## regular As-As bond with added H near the interface of Al<sub>2</sub>O<sub>3</sub> on As-terminated In<sub>0.5</sub>Ga<sub>0.5</sub>As(001), depth 1.2 Å in In<sub>0.5</sub>Ga<sub>0.5</sub>As from interface 2, between its lower As-terminated (001) face and Al<sub>2</sub>O<sub>3</sub>
DFT-HSE06 results
remark: one site in one model; a lower state of another sort isn't counted; the passivant doesn't stay bonded at the defect; not checked against measurements
binding energy (positive if bound) relative to a free H atom (Fermi level at the VBM of In0.5Ga0.5As): 3.00 eV
binding energy (positive if bound) relative to a free H atom (Fermi level at mid-gap of In0.5Ga0.5As): 2.74 eV
binding energy (positive if bound) relative to a free H atom (Fermi level at the CBM of In0.5Ga0.5As): 2.48 eV

## GaSb (space group F-43m) doped with 2.7×10²⁰ cm⁻³ Si occupying 1.56% of the Sb sublattice, neutral dopants in a periodic supercell, lattice constants fixed at the undoped r2SCAN+rVV10 values, without SOC
DFT-r2SCAN results
remark: the same calculation in HSE06 missed its lab check
rise of the absorption edge: 0.303 eV
optical effective mass of the holes: 0.306 m_e
unscreened plasma energy: 1.11 eV

## amorphous InGaZnO4, O atom (bonded to 2 In and 1 Ga; 3.07 Å from the defect) at an O vacancy with one H 3.4 Å away (charge -1; as H on metal; the missing O was bonded to 3 In and 1 Ga; the metals nearest to the vacant site are Ga at 1.5 Å, Zn at 1.9 Å, Ga at 2.2 Å, Zn at 3.2 Å and Ga at 3.3 Å)
LAK on r2SCAN geometries results
remark: such values missed their lab check; a learned potential made the glass; metals trap two of the electrons, and in HSE06 such forms are almost never as stable as charge +1
quadrupole coupling C_Q of ¹⁷O: -5.10 MHz

## free-standing rutile (P42/mnm) TiO<sub>2</sub>(110) slab with 6 cation layers, dopants in the second cation layer: 2 Sm for Ti and 1 O vacancy in a bare 2×1 cell of 38 Å²
r2SCAN on r2SCAN+rVV10 geometries results
remark: the same calculation in r2SCAN+rVV10 missed its lab check
segregation energy from the film's middle (negative if favorable): -0.206 eV per Sm

## amorphous Ga-Zn oxide (Ga:Zn = 1:1), Ga atom (bonded to 4 O; 2.83 Å from the defect) at interstitial H (charge -1; as H on metal; nearest metals Zn at 1.6 Å, Zn at 2.2 Å, Zn at 2.4 Å, Zn at 2.8 Å and Ga at 2.8 Å)
HSE06 on r2SCAN geometries results
remark: such values missed their lab check; a learned potential made the glass; usually not the lowest form at this charge; includes a lasting rearrangement of the glass
quadrupole coupling C_Q of ⁷¹Ga: 19.4 MHz

## CuAl<sub>2</sub> [I4/mcm, tetragonal], freestanding 1.12 nm (101) film, 18 atomic layers thick, terminated on each side by Al 0.34 Å above the next Cu plane before relaxation, ordered top-side O adsorption at 4.3×10¹⁴ atoms/cm², [1-1-1] transport at 300 K
DFT-r2SCAN results
remark: not checked against measurements; for the clean film: partly reconstructed from the ideal cut
ratio to the clean film's ballistic conductance (along the same crystal direction): 0.854

## Mg<sub>3</sub>CdTe<sub>4</sub> [P-43m, cubic], Zr substituting for Cd, atomically ordered alloy
r2SCAN+rVV10 results
remark: the spin is unsure
unpaired electrons (charge +2): 0.0
unpaired electrons (charge +1): 1
unpaired electrons (charge 0): 2
local moment on the Zr atom (charge +1, in its PAW sphere): 0.68 μB
local moment on the Zr atom (charge 0, in its PAW sphere): 1.22 μB

## H-covered Si(100)-p(2×1) with all dimers doubly occupied (one H per dimer Si), surface Si atom (bonded to 3 Si, and to V of the adsorbate; level with the adsorbate-free surface's top heavy atom) beside the adsorbed product of the step Si-H* + VO(OiPr)3 → Si-VO(OiPr)2* + iPrOH, adsorbed at an areal density of 0.85/nm²
r2SCAN+rVV10 results
remark: the product may have lower forms
shortest bond length Si-Si: 2.36 Å
longest bond length Si-Si: 2.41 Å
bond length Si-V (to the adsorbate): 2.49 Å

## amorphous mixed oxide of indium, gallium and zinc in the atomic proportions 3:1:1, O atom (bonded to 1 Ga and 2 Zn; 3.15 Å from the defect) at an O vacancy holding one H (charge +1; as H on metal; the missing O was bonded to 2 In and 2 Zn; nearest metals Zn at 1.9 Å, Zn at 1.9 Å, In at 2.1 Å, In at 2.5 Å and Zn at 3.7 Å)
LAK on r2SCAN geometries results
remark: such values missed their lab check; a learned potential made the glass
quadrupole coupling C_Q of ¹⁷O: 4.94 MHz

## Mg-doped Σ5 (210)[001] symmetric tilt grain boundary in fcc Al, substitutional (Al replaced), solute loading 2.8 atoms per nm²
r2SCAN + Landauer transport results
remark: this method missed its lab check on pure metals' clean boundaries; may not be converged
specific resistance added to the clean boundary's: 0.117 fΩ m²
specific resistance: 0.554 fΩ m²
mean electron reflection probability: 43.9 %
Landauer conductance per area: 0.7924 ×10¹⁵ S/m²

## reaction RuCp2(g) + 17/7 Al(CH3)3(g) → RuAl(s) + 10/7 Al(CH3)2Cp(g) + CpH(g) + 1/2 H2(g) + 16/7 CH4(g)
r2SCAN+rVV10//rev-vdW-DF2 results
remark: this method missed its lab check, putting depositions too far uphill
electronic reaction energy: -2.00 eV
reaction free energy with each gas at 1 bar (200 °C): -2.78 eV
reaction free energy with each gas at 1 bar (300 °C): -2.94 eV
reaction free energy with each gas at 1 bar (400 °C): -3.09 eV

## low-cristobalite SiO<sub>2</sub>(101) with 4.9 single silanol groups per square nanometre, reaction O-Fe(iPr-amd)* + HCOOH → O-Fe(O2CH)* + HiPr-amd (co-reactant's ligand exchange; following O-H* + Fe(iPr-amd)2 → O-Fe(iPr-amd)* + HiPr-amd; the grafted Fe is bonded to one O and one OH of the surface; iPr-amd = N,N'-diisopropylacetamidinato), cell cross-section 1.63 nm² parallel to the surface
r2SCAN+rVV10 results
remark: not checked against measurements
adsorption energy before reaction (negative if bound): -0.76 eV
reaction energy (from the separated reactants to the separated products): 0.08 eV
reaction energy (from the separated reactants to the separated products, at the best site found): -0.09 eV
reaction energy (from the separated reactants to the adsorbed products, before desorption): -1.21 eV
desorption energy of the gaseous product: 1.29 eV

## Ga dangling bond back-bonded to three As atoms near the HfO<sub>2</sub>/GaAs(110) interface, 1.0 Å into the GaAs from interface 1, the upper (110) face of GaAs against HfO2, total charge 0, reaction: Ga-H → bare Ga + H in a nearby bond
DFT-r2SCAN results
remark: one path at one site in one model; the bonds that change differ from those named; only H's modes are counted; not checked against measurements
zero-point correction to the forward barrier (with hydrogen): -0.050 eV
zero-point correction to the forward barrier (with deuterium): -0.036 eV
zero-point correction to the reverse barrier (with hydrogen): -0.054 eV
zero-point correction to the reverse barrier (with deuterium): -0.038 eV
zero-point correction to the reaction energy (with hydrogen): 0.004 eV
zero-point correction to the reaction energy (with deuterium): 0.003 eV

## clean (001)-oriented slab of monoclinic HfO<sub>2</sub>, etch step Br2(g) → Br (on 1 Hf and 1 O) + Br (on 2 Hf), with the surface's Hf-O formed, and Hf-O parted (Br2 breaking its Br-Br bond), simulation cell with a 1.06 nm² cross-section parallel to the surface
r2SCAN+rVV10 results
remark: the saddle covers only a later part of the step; the surface is metastable, as it has a lower form
zero-point correction to the activation barrier (from the adsorbed state): -0.02 eV
zero-point correction to the transition-state energy (relative to the separated reactants): 0.01 eV

## C [Fd-3m, cubic], Cd at a substitutional site, net magnetization 2 μB (q = 0), 1 μB (q = -1)
HISS results
remark: such values missed their lab check
emission width at 0 K (electron capture at charge 0): 0.21 eV
emission width at 0 K (hole capture at charge -1): 0.20 eV

## Si–Si cleavage step in silicon wet etching by aqueous HF with H<sub>3</sub>O⁺ (cluster model SiH<sub>2</sub>F-SiH<sub>3</sub>), 3 more waters included explicitly, 1 mol dm⁻³ etchant with its components already associated, proceeds associatively
PBE0-D3(BJ)/SMD//B3LYP-D4 results
remark: this method missed its lab check; in ωB97M-V/SMD it lies below a neighboring minimum, so is no barrier from that side
Gibbs energy of the first transition state relative to the separated reactants (Si-F forms and H transfer, 25 °C): 45.6 kJ/mol

## InAl<sub>3</sub>P<sub>4</sub> [P-43m, cubic], Pd substituting for In, atomically ordered alloy
DFT-HSE06 results
highest stable charge: 1 e
lowest stable charge: -2 e

## free-standing rutile (P42/mnm) SnO<sub>2</sub>(110) slab with 4 cation layers, cell: 2×1, cell area: 43 Å², NH<sub>3</sub> uptake: 2 per face per cell
r2SCAN on r2SCAN+rVV10 geometries results
remark: not checked against measurements
surface energy (mean of both faces, relative to the crystal and free NH3 at 0 K): 0.1 J/m²
energy relative to the bulk rutile (P42/mnm) phase and free NH3 at 0 K: 28.8 meV per cation
energy change from the bare film (per NH3 taken up, negative if favorable): -1.634 eV

## amorphous InGaO_x (In/Ga = 2/1), In atom (bonded to 6 O; 3.14 Å from the defect) at interstitial H (charge +1; as a hydroxyl; nearest metals Ga at 2.5 Å, In at 2.7 Å, In at 2.8 Å, Ga at 3.1 Å and In at 3.1 Å)
HSE06 on r2SCAN geometries results
remark: such values missed their lab check, which had only other elements; a learned potential made the glass; includes a lasting rearrangement of the glass
quadrupole coupling C_Q of ¹¹⁵In: 330 MHz

## 4H-SiC, defect pair of Ti substituting for Si and a missing Si atom, at the h site of Si and the k site of Si, spin moment 3 μB in charge state -1 and 2 μB in charge state -2
DFT-r2SCAN results
remark: the same atoms are lower as another defect; the spin is unsure
mass-weighted displacement ΔQ between the charge states (-1/-2): 0.76 amu^½ Å
largest displacement of an atom between the charge states (-1/-2): 0.06 Å

## CH<sub>3</sub>C(CH)NC(CH<sub>2</sub>)NC(CH<sub>2</sub>)CH<sub>2</sub>* on Al/Cu-terminated η2-CuAl(001), Miller indices in the b < c < a setting
optB88-vdW//rev-vdW-DF2 results
remark: the same calculation in rev-vdW-DF2 missed its lab check
formation energy (against CH4(g), NH3(g) and H2(g)): 7.54 eV

## α-AlF<sub>3</sub>(11-20), ligand transfer F* + AlCl(CH3)2 → CH3* + AlFCl(CH3), which hands CH3 to a top Al atom (originally bonded to 5 F), simulation cell with a 1.39 nm² cross-section parallel to the surface
ωB97M-V//r2SCAN+rVV10 results
remark: r2SCAN+rVV10 missed its lab check on barriers; a higher saddle may lie on the way; a lower path may exist
activation barrier (from the adsorbed state): 0.38 eV
transition-state energy (relative to the separated reactants): -1.90 eV
reverse barrier (from the adsorbed products): 0.64 eV

## the aqueous cleavage of the Sc-N bond of Sc(OH)F(H2O)-NHSc(OH)2(H2O) (a cluster model of ScN) by HF, 3 further explicit waters, etchant at 1 mol/L, a path on which the metal first binds the new group
B3LYP-D4/C-PCM results
remark: this method missed its lab check; the metal has fewer neighbors than in many solids, so may react far more easily than its film; the metal may hold too few waters; ωB97M-V's barriers on metals are below measured ones; forms with a further bridge, which can be much lower, were left out
Gibbs energy rise at 25 °C (between the two points that set ωB97M-V's barrier): 46.0 kJ/mol

## clean Ge(001) 2×1, reaction SiCl4(g) → SiCl3* + Cl* (dissociative adsorption; the two halves go to neighbouring atoms of two dimers in one row) at whichever two nearby dimer atoms give the lowest path (bare Ge and bare Ge), cell cross-section 2.56 nm² parallel to the surface
r2SCAN+rVV10 results
length of the new Si-Ge bond in the product: 2.36 Å
length of the new Cl-Ge bond in the product: 2.21 Å